{"compound": "MnP-type IrSi", "space_group": "Pnma", "method": "r2SCAN meta-GGA", "shear modulus of elasticity [GPa]": 95, "elastic modulus [GPa]": 250}